bare TiN(100) slab, RuO4 adsorbed on a full inhibitor layer of hexanethiol (bound by HexSH → C6H13S* + ½ H2; 5.6 per nm²), 1.78 nm² cell by r2SCAN+rVV10 (remark: not checked against measurements) -> non-dissociative adsorption energy (negative if bound) -0.57 eV
amorphous HfO$_{2}$ surface with an OH density of 6.7 nm⁻², reaction O-[C2H6ClSi]* + HfCl4 → O-HfCl3* + [C2H6ClSi]Cl at a full inhibitor layer of dichlorodimethylsilane (bound by SiMe2Cl2 + H* → SiC2H6Cl* + HCl; 3.3 per nm²), less one molecule per cell,, 1.19 nm² cell, gas at 10 Pa by transition-state theory on ωB97M-V//r2SCAN+rVV10 (remark: not checked against measurements; an unconfirmed saddle; one patch of a glass that a learned potential made; with estimated vibrations) -> log10(k/s⁻¹) from the adsorbed state at 250 °C -6.2